DFT results

F-43m GaSb (100)/P4/nmm Bi2OS2 (001) by r2SCAN+rVV10 -> work of separation 0.412 J/m², shortest distance across 2.51 Å, interface dipole 0.345 eV
I4/mcm Mo5Si3 (110)/P-3m1 BaMg2Sb2 (0001) by r2SCAN+rVV10 -> shortest distance across 2.63 Å, interface dipole 1.08 eV
I4/mcm Ni2B (211)/Pbcn Mo2C (111) by r2SCAN+rVV10 -> work of separation 4.68 J/m², shortest distance across 1.92 Å, contact potential 1.19 eV
amorphous Nd0.6Al0.4O1.5 on GaN by r2SCAN with hybrid band edges (remark: a learned potential made the glass; 4f levels left out) -> hole barrier 0.877 eV